First-principles data

formula	case	theory	remark	³¹P Fermi contact hyperfine constant [MHz]	³¹P anisotropic hyperfine coupling constant b (A∥ = a + 2b) [MHz]
gallium monophosphide	vacancy–Te defect pair (V_P–Te_P), charge +1, spin 1/2, about C1 symmetry, nucleus: P with 4 Ga at 2.35 to 2.36 Å, 5.91 Å from the atom with the most spin	PBEsol on HSE06 geometries	this charge is never the stable one; the isotropic part lacks core polarization; in a test radical the isotropic part was over 25% off the all-electron value	99.1	9.48
indium monophosphide	P–N defect pair (P_In–N_P), charge +1, spin 1/2, about C3v symmetry, nucleus: P with 1 P at 2.26 Å and 3 In at 2.61 to 2.65 Å, 4.57 Å from the atom with the most spin, mean of 3 alike	HSE06 hybrid DFT	this charge is never the stable one; the isotropic part lacks core polarization	5.28	3.62